DFT results

Compound, Symmetry, System, Theory, Remark, Result
single Mo adatom on the W_0.75In_0.25 top layer of W(110), -, -, r2SCAN+rVV10, this method missed its lab check on metal adatoms; the added element's arrangement is assumed, ΔE_ads from the free atom (negative = exothermic) -4.793 eV
W(110) (bare) against a-Si₃N₄ terminated by NH₂ at 4.3 per nm² and NH at 4.3 per nm², -, "initial uptake of WCl5 after the inhibitor (dimethylamino)trimethylsilane (100 Pa; a full layer wherever it stays), precursor pressure at the surface 10 Pa", transition-state theory on optB88-vdW//r2SCAN+rVV10 (no better than guessing on published processes), "r2SCAN+rVV10 missed its lab check on sticking probabilities; first steps on ideal surfaces, not a film's selectivity; one patch of a glass that a learned potential made; the slab has a lower form; this approach missed its lab check on selectivity; uptake on W(110) may be too high", log10[uptake rate on W(110) / uptake rate on Si₃N₄] at 250 °C 0.0; log10[uptake rate on W(110) / uptake rate on Si₃N₄] at 400 °C 0.0; log10[uptake rate on W(110) / uptake rate on Si₃N₄] at 550 °C 0.0
otherwise H-terminated Si(110), -, "reaction SiHCl(g) → SiHCl* (addition to dangling bonds; the Si atom bridges the two sites) at two bonded surface atoms (bare Ge and bare Ge), surface cell area 1.25 nm²", HSE06-D3(BJ)//r2SCAN+rVV10 with a CCSD(T) cluster correction, not checked against measurements, "overall reaction energy, from the separated reactants to the product -2.43 eV"
O_3≡Si• defect near the SiO₂/Si(001) interface (model 2), -, "2.6 Å into the amorphous SiO2 from interface 1, total charge 0, reaction: Si-H + H2O → Si-OH + H2", r2SCAN+rVV10, one path at one site in one model; not checked against measurements, initial state (IS) energy with the noninteracting neutral passivated defect and H₂O gas molecule as the reference -0.46 eV; TS energy vs. isolated neutral passivated site + H₂O(g) 1.32 eV
a-SiO₂ (OH coverage 4.1 nm⁻²) after O-H(surf) + Ru(PhEt)(Et-chd)(g) → O-Ru(PhEt)(Et-chd·H)(surf), -, "reaction Ru(PhEt)(Et-chd·H)* + H2 → Ru(Et-chd·H)(H2)* + PhEt, in-plane cell area 1.45 nm², pressure of the gas 10 Pa", transition-state theory on r2SCAN+rVV10, "not checked against measurements; a lower path may exist; from a constrained structure, not a true saddle; one patch of a glass that a learned potential made; the precursor's own reaction is doubtful; the slab has a lower form; with estimated vibrations", "log10 of the site-normalized net reaction rate in s⁻¹ at 150 °C, with competing channels neglected -20.5; log10 of the site-normalized net reaction rate in s⁻¹ at 250 °C, with competing channels neglected -15.9; log10 of the site-normalized net reaction rate in s⁻¹ at 350 °C, with competing channels neglected -12.8; log10 of the site-normalized net reaction rate in s⁻¹ at 450 °C, with competing channels neglected -10.6"
gas-phase oxidative addition RhCp(CO) + CH4 → RhH(CH3)Cp(CO), -, -, PBE0-D3(BJ)//ωB97X-D3(BJ), the same calculation in ωB97M-V missed its lab check on activation energies, enthalpy of the singlet transition state for step 2 of 2 relative to the separated reactants at 298 K -34.1 kJ mol⁻¹
perovskite-type SrTiO₃ with 1 W on the Ti sublattice and 1 vacancy on the Sr sublattice per 8 formula units, -, "lowest arrangement found, stress-free, space group R3", r2SCAN+rVV10, not checked against measurements, ECoN(Ti) 5.7; largest deviation of Ti from its ideal lattice site 0.15 Å; average length of the bonds to tungsten 1.907 Å; shortest W–ligand distance 1.890 Å; ECoN(W) 6; largest deviation of W from its ideal lattice site 0.02 Å
gas-phase dissociation GaCl(NMe2)⁻ → Ga(NMe2) + Cl⁻, -, -, ωB97M-V//ωB97X-D3(BJ), not checked against measurements, ΔE_diss(0 K) 1.25 eV
amorphous InGaZnO₄ surface with OH at an areal density of 6.9 nm⁻², -, "surface Zn atom (bonded to 3 O, and to I of the adsorbate; 0.8 Å below the adsorbate-free surface's top heavy atom) beside reacted SiH2I2 (split into SiH2 (on O), I (on Zn) and I (on In)), surface concentration Γ = 0.86 nm⁻²", r2SCAN ΔSCF on r2SCAN+rVV10 geometries, "its lab check passed, but had no case like this; one small patch, and a learned potential made the glass; the surface is metastable, as it has a lower form; other products may be lower", Zn 2p3/2 CLS relative to the substrate component 0.51 eV; initial-state part of BE(Zn 2p3/2) − BE(substrate Zn 2p3/2) 0.41 eV; Zn 2p3/2 core-level shift from the substrate line (final-state part only) 0.10 eV
clean α-Al₂O₃(0001), -, "Si atom (in Cl5Si2; bonded to 2 Cl and Si, and to 3 O of the surface) of reacted Si2Cl6 (split into Cl5Si2 (on Al and O) and Cl (on Al)), surface concentration Γ = 0.73 nm⁻²", r2SCAN ΔSCF on r2SCAN+rVV10 geometries, "its lab check passed, but had no case like this; other products may be lower", silicon 2p3/2 ionisation energy referred to the adsorbate-free surface's vacuum level after calibration against a single measured line 107.86 eV
interstitial H in amorphous In-Ga-Zn oxide (In:Ga:Zn = 5:1:6), -, -, HSE06 + transition-state theory with r2SCAN prefactors, "a learned potential made the glass; the activation energy is too high, to judge by measurements", "standard deviation over samples of the activation energy of the defect's diffusivity at charge +1, 100 to 400 °C 0.12 eV"
antipolar orthorhombic (Pbca) HfO2 with Bi on 6.25% of the cation sites and compensating vacancies on 1.56% of the O sites, -, "stress-free, one quasi-random Hf30Bi2O63 cell", r2SCAN+rVV10, not checked against measurements, "pseudocubic lattice parameter, shortest axis 5.006 Å; intermediate pseudocubic lattice parameter 5.083 Å; largest pseudocubic lattice parameter 5.248 Å"
the reaction SiBrN(CH3)2* → SiN(CH3)2* + Br* on Si-terminated TaSi2(10-12), -, -, optB88-vdW//rev-vdW-DF2, not checked against measurements, reaction energy for separately adsorbed reactants and products -0.15 eV
(110) face of bare molybdenum, -, "ordered monolayer of the phosphonic acid C11H25O3P (R-PO(OH)2 → RPO3H* + ½ H2, R = undecyl), 4.77 molecules/nm², 1 per cell", rev-vdW-DF2, this kind of calculation missed its lab check; such tilts were far too large, chain tilt with respect to the substrate normal 33 °
OH⁻ attack on an Al(OH)₂(H₂O)-SbH₂ cluster representing AlSb with Al–Sb bond rupture in aqueous medium, -, "explicit solvation by 3 extra waters, 1 molar etchant, hydrolytic mechanism", ωB97M-V/SMD//B3LYP-D4, "this method missed its lab check; the metal has fewer neighbors than in many solids, so may react far more easily than its film; the metal may hold too few waters; ωB97M-V's barriers on metals are below measured ones", gas-phase electronic contribution to ΔG‡ at 25 °C 20.0 kJ mol⁻¹; continuum solvation contribution to the Gibbs energy of activation at 25 °C 4.0 kJ mol⁻¹; ΔZPE term of the free-energy barrier ΔG‡ at 25 °C -13.6 kJ mol⁻¹; thermal enthalpy part of the Gibbs energy barrier at 25 °C -0.5 kJ mol⁻¹; entropy correction (-TΔS) to the Gibbs activation energy at 25 °C 0.9 kJ mol⁻¹
gas-phase dissociative electron attachment e⁻ + TiMeF → TiF⁻ + CH3, -, -, PBE0-D3(BJ)//ωB97X-D3(BJ), not checked against measurements, 0 K thermochemical limit for the reaction 1.86 eV
"loss of one H atom from adsorbed CHNH₂ to the surface, forming CNH₂* and H*, on Si-terminated CoSi₂(111)", -, -, RPBE//rev-vdW-DF2, -, transition-state energy relative to the adsorbed reactant 0.84 eV
reaction 5/3 Al(C2H5)3(g) + 1/2 [CoCl2]2(g) → CoAl(s) + 2/3 AlCl3(g) + 5 C2H4(g) + 5/2 H2(g), -, -, ωB97M(2) with measured sublimation enthalpies and rev-vdW-DF2's formation energy of the solid, the same calculation in ωB97M-V missed its lab check, ΔH_298K for the reaction 0.75 eV
gas-phase dissociative electron attachment e⁻ + BMe2Cl → BMeCl + CH3⁻, -, -, CCSD(T)//ωB97X-D3(BJ), not checked against measurements, 0 K thermochemical limit for the reaction 4.39 eV
Sr₂Pd₂Al, #43, "r²SCAN geometry, c < a < b setting", DFT-r2SCAN, -, "specific Sharvin conductance, (001) plane 0.196 ×10¹⁵ S/m²; specific Sharvin conductance, (100) plane 0.222 ×10¹⁵ S/m²; specific Sharvin conductance, (010) plane 0.302 ×10¹⁵ S/m²; specific Sharvin conductance, (110) plane 0.249 ×10¹⁵ S/m²; specific Sharvin conductance, (101) plane 0.209 ×10¹⁵ S/m²; specific Sharvin conductance, (011) plane 0.218 ×10¹⁵ S/m²"
Os₂Al₃, #139, Al excess of 0.2 at.%, RPBE + dilute-defect thermodynamics, the same calculation in r2SCAN missed its lab check on diffusion in compounds; a lower path may exist; uses lower magnetic states in which it wasn't relaxed, "Q_eff for basal-plane diffusion via Os vacancies at 300 °C, E_f + Em 3.10 eV; effective activation energy for divacancy-mediated diffusion in the basal plane at 300 °C (formation + migration) 4.19 eV; effective activation energy for Os interstitial-mediated diffusion in the basal plane at 300 °C (formation + migration) 7.27 eV"
SiHOH* dissociation to OH* + SiH* on Si-terminated MoSi₂(112) (tetragonal phase), -, -, harmonic transition-state theory on RPBE//rev-vdW-DF2, the surface itself rearranges, "log10 of the reverse rate constant in s⁻¹ at 300 °C, per site at unit coverages 5.7"
a-HfO₂ slab with 6.7 surface OH per nm², -, "(cyclopentadienyl)tris(dimethylamido)hafnium adsorbed on a full inhibitor layer of bis(dimethylamino)dimethylsilane (bound by SiMe2(NMe2)2 + H* → SiC4H12N* + C2H7N; 1.7 per nm²), 1.19 nm² surface unit cell", r2SCAN+rVV10, not checked against measurements; one patch of a glass that a learned potential made, "adsorption energy for molecular (undissociated) adsorption, negative if favourable -0.79 eV"
"solid Co(C8H12)(C9H7) (C8H12 has SMILES CC1=C(C)C(C)=C1C, C9H7 has SMILES c1cc[c-]2cccc2c1)", -, "crystalline molecular solid of P21 symmetry, 2 formula units per primitive unit cell", rev-vdW-DF2, "this method missed its lab check on differences between like compounds; melting and decomposition are ignored; this method overstates metal-organics' vapor pressures, on average over tenfold; a very soft mode may overstate the entropy and pressure; this functional's sublimation energies depend on the pseudopotentials", decadic logarithm of the saturation pressure p_sat in Pa at 25 °C -0.6; decadic logarithm of the saturation pressure p_sat in Pa at 75 °C 1.9; decadic logarithm of the saturation pressure p_sat in Pa at 125 °C 3.7; temperature for a sublimation pressure of 1 Torr 354 K